alpha-cristobalite SiO2 (101) surface carrying 4.9 × 10¹⁴ single silanols/cm², band of the Si-O stretch of OH bonded to Si (mixed with the bend of OH bonded to Si; motion of the slab's own bonds; 3 modes per cell) at the reacting site before the step O-H* + SiPh(OMe)3 → O-SiPh(OMe)2* + MeOH, 1.6 nm² supercell by rev-vdW-DF2 → average length of the stretching bonds 1.644 Å